When a neutral Mo vacancy (site 2 of 2) in δ-MoN (P63mc) (32-atom cell) is calculated with PBE, the average outward relaxation of the first-neighbor shell around the defect is 0.003 Å and the maximum host-atom displacement Δr_max is 0.130 Å. When a neutral Mn-site vacancy (V_Mn) in Cl2 Mn1 (Ccce, No. 68) (supercell size: 24 atoms) is calculated with PBE+D3(BJ), the average outward relaxation of the first-neighbor shell around the defect is 0.191 Å and the maximum host-atom displacement Δr_max is 0.360 Å.